Zr6ZnIn (space group P4/mmm, No. 123) was studied in r2SCAN (remark: metallic, and in good metals electrons carry most of the heat), where its B/G equals 1.92, its longitudinal speed of sound equals 4.86 km/s, its v_t equals 2.69 km/s, its Debye velocity equals 3.00 km/s, its characteristic Debye temperature Θ equals 322 K and its minimum lattice thermal conductivity equals 0.74 W/mK. Within r2SCAN+U, Sr2ScWO6 (space group P-1, No. 2) is found to have a mean Bader atomic volume of strontium of 16.1 Å³, a mean Bader atomic volume of scandium of 8.1 Å³, a mean Bader atomic volume of tungsten of 9.4 Å³ and a mean Bader atomic volume of oxygen of 13.3 Å³.